DFT results

the Σ5 (110)/(7-10)[001] asymmetric tilt grain boundary in fcc Rh; RPBE (remark: not checked against measurements); work of separation: 3.09 J/m²
Σ33 (441)[1-10] STGB in FCC Ag; RPBE (remark: not checked against measurements; a lower structure may exist; may depend on the cell's size); work of separation: 0.96 J/m²
(31-44) twin boundary of WC-structured TaN; r2SCAN meta-GGA (remark: not checked against measurements; a lower structure may exist; the cut leaves faces that lie above the crystal's plain ones); work of separation: 3.98 J/m²
(31-42) twin boundary of hexagonal close-packed Ru; RPBE (remark: not checked against measurements); work of separation: 4.07 J/m²
Σ5 (001) twist grain boundary in rock-salt TiC; r2SCAN meta-GGA (remark: not checked against measurements); work of separation: 1.60 J/m²
the Σ41 (910)[001] symmetric tilt grain boundary in fcc Al; DFT (PBEsol) (remark: not checked against measurements; the work of separation may be too high; may not be converged; may depend on the cell's size); work of separation: 1.81 J/m²
fcc Ir(111)/H (6.9 atoms/nm²)/fcc Ir(111) interface, lower layer first, close-packed directions parallel, aligned electrodes; RPBE (remark: the same calculation in r2SCAN missed its lab check; an idealized interface); work of separation (at the weakest cut): 3.29 J/m²
Cu (fcc) Σ=5 symmetric tilt GB, GB plane (210), rotation axis [001]; RPBE (remark: not checked against measurements); work of separation: 1.99 J/m²
the C54 TiSi2(001) / 11.9 Cl atoms per nm² / C54 TiSi2(001) junction, listed from the bottom up, close-packed rows parallel, with a the shortest axis and c the longest; RPBE (remark: the same calculation in r2SCAN missed its lab check; an idealized interface; a small or negative work is unsure; a lower structure may exist); work of separation (at the weakest cut): 0.05 J/m²
C54 TiSi2(001) / 7.7 Cl atoms per nm² / bcc Mo(110) junction, stacking order from bottom to top, 4:11 coincidence of surface cells, maximum strain 2%, 13° twist between close-packed rows of successive crystals, axes chosen so that a < b < c; DFT (PBEsol) (remark: the same calculation in r2SCAN missed its lab check; an idealized interface; the parted faces rebuild; a lower structure may exist); work of separation (at the weakest cut): 1.21 J/m²
junction of two Si-terminated CaF2-type NiSi2(111) electrodes separated by a layer of O with an areal density of 3.2 atoms nm⁻², layers listed bottom-up, with close-packed rows aligned and the two leads in twin orientation; r2SCAN meta-GGA (remark: this method missed its lab check; an idealized interface; the parted faces rebuild); work of separation (at the weakest cut): 1.73 J/m²
(103) TB in monoclinic HfO2; r2SCAN meta-GGA (remark: not checked against measurements; a lower structure may exist; may depend on the cell's size); work of separation: 2.19 J/m²
Σ25 (430)[001] symmetric tilt grain boundary in rock-salt TiN; r2SCAN meta-GGA (remark: not checked against measurements); work of separation: 2.46 J/m²
Σ83 (992)[1-10] symmetric tilt grain boundary in bcc W; r2SCAN meta-GGA (remark: not checked against measurements); work of separation: 5.07 J/m²
Σ21 (111) twist grain boundary in fluorite CoSi2; DFT (PBEsol) (remark: not checked against measurements; may include another fault beside the boundary; a lower structure may exist); work of separation: 2.45 J/m²
boundary of a (41-52) twin in WC (structure type WC); RPBE (remark: not checked against measurements); work of separation: 3.69 J/m²
Sigma 57 (774)[1-10] symmetrical tilt GB in molybdenum with the bcc structure; DFT (PBEsol) (remark: not checked against measurements); work of separation: 4.67 J/m²
(104)[010] symmetric tilt GB in C11b-structured WSi2; r2SCAN meta-GGA (remark: not checked against measurements; the cut leaves faces that lie above the crystal's plain ones); work of separation: 3.85 J/m²
(11-22) twin boundary of WC-structured MoP; DFT (PBEsol) (remark: not checked against measurements); work of separation: 3.83 J/m²
the Σ3 (55-1)/(117)[1-10] asymmetric tilt grain boundary in CsCl-type NiAl; DFT (PBEsol) (remark: not checked against measurements; a lower structure may exist); work of separation: 3.82 J/m²
(111) twin domain boundary in β-Ga2O3; DFT (PBEsol) (remark: not checked against measurements); work of separation: 2.13 J/m²
Σ51(551)[1-10] symmetric tilt GB in fcc Au; RPBE (remark: not checked against measurements; a lower structure may exist; the work of separation may be too high; may not be converged); work of separation: 0.94 J/m²
Σ5 (001) twist grain boundary in CsCl-type IrAl; RPBE (remark: not checked against measurements; a lower structure may exist); work of separation: 3.03 J/m²
the D022 Al3Nb(112) / 7.3 Cl atoms per nm² / D022 Al3Nb(112) junction, listed from the bottom up, close-packed rows parallel, the two leads twinned; DFT (PBEsol) (remark: the same calculation in r2SCAN missed its lab check; an idealized interface); work of separation (at the weakest cut): 0.39 J/m²
Σ3 (110)/(114)[1-10] asymmetric tilt boundary in a diamond-cubic Ge bicrystal; r2SCAN meta-GGA (remark: not checked against measurements; may depend on the cell's size); work of separation: 1.92 J/m²
Ir2Si-terminated MnP-type IrSi(101) / 7.3 F atoms per nm² / Ir2Si-terminated MnP-type IrSi(101) junction, layers listed bottom-up, with close-packed rows aligned and the two leads in twin orientation; DFT (PBEsol) (remark: the same calculation in r2SCAN missed its lab check; an idealized interface; the parted faces rebuild; a lower structure may exist); work of separation (at the weakest cut): 2.18 J/m²
Σ33 (714)[11-2] symmetric tilt grain boundary in CsCl-type RuAl; RPBE (remark: not checked against measurements; the work of separation may be too high); work of separation: 3.06 J/m²
the hcp Ru(0001) / 7.3 O atoms per nm² / CsCl-type NiAl(110) junction, listed from the bottom up, matched at 13:7 surface cells, strained by up to 1.1%, close-packed rows parallel; r2SCAN meta-GGA (remark: this method missed its lab check; an idealized interface; the parted faces rebuild; a lower structure may exist); work of separation (at the weakest cut): 2.75 J/m²
Σ15 (5-12)[11-2] symmetric tilt grain boundary in L12 Al3Sc; RPBE (remark: not checked against measurements); work of separation: 1.81 J/m²
Σ21 (4-21)[11-2] symmetric tilt grain boundary in CsCl-type RhAl; r2SCAN meta-GGA (remark: not checked against measurements); work of separation: 3.04 J/m²
Σ5 (430)/(100)[001] asymmetric tilt grain boundary in bcc Nb; RPBE (remark: not checked against measurements; may depend on the cell's size); work of separation: 3.03 J/m²
(30-31)[1-210] symmetric tilt grain boundary in hcp Os; RPBE (remark: not checked against measurements); work of separation: 4.72 J/m²